DFT (PBE) run on MgSiO3 (Imm2), Al substituting for Si (site 1 of 2), 1 in 6 finished: energy of substitution = 1.12 eV
DFT (r2SCAN) run on Li-Au-Cd compound Li2AuCd (Fm-3m), substitutional Ga on the Cd site, 1 of 8 replaced finished: energy of substitution = 0.06 eV
SevenNet-0 (machine-learned potential) run on SrPd2Ge2 (strontium palladium germanide) (I4/mmm), substitutional Y on the Sr site, 1 of 5 replaced finished: energy of substitution = -0.34 eV
DFT (r2SCAN) run on scandium aluminate (ScAlO3) (R32), substitutional In on the Al site, 1 of 8 replaced (remark: doubtful: it includes the strain energy of another functional's geometry) finished: energy of substitution = 3.86 eV
PET-OMat-S+D3(BJ) (machine-learned potential) run on In6P3As2Sb (P3m1), substitutional Sn on the As site (site 2 of 2), 1 of 6 replaced finished: energy of substitution = 1.21 eV
DFT (PBEsol) run on Ga2AlN3 (gallium aluminum nitride) (Cmc21), substitutional Pb on the Al site, 1 of 4 replaced finished: energy of substitution = 6.33 eV
DFT (PBEsol) run on GaIn2As2Sb (P3m1), substitutional Mg on the Ga site, 1 of 4 replaced finished: energy of substitution = -0.43 eV
SevenNet-l3i5 (machine-learned potential) run on romarchite (tin monoxide), substitutional F on the O site, 1 of 16 replaced (remark: doubtful: it includes the strain energy of another functional's geometry) finished: energy of substitution = -0.27 eV